{"formula": "BaIr(11-20) slab", "sg": "R-3m", "case": "thickness t = 6.5 Å", "xc": "HSE06", "work function [eV]": 2.25}